DFT results

compound & space group & method & remark & enthalpy of mixing ΔH$_{mix}$ from the Cm end members In$_{3}$GaAs$_{3}$Sb and In$_{3}$GaN$_{3}$Sb [meV atom⁻¹] \\
\hline
In3GaAsN2Sb & Cm & DFT (r2SCAN) & doubtful: the cell and its end members may not have kept one structure & -7.376 \\